Calculated properties

At the DFT code (rVV10) level, ATS-type SiGeO4 with 12 CH2 bridges shows a static dielectric constant ε_s of 3.71, a H2O binding energy of 49.4 kJ mol⁻¹ and a D_calc of 1.89 g/cm^3.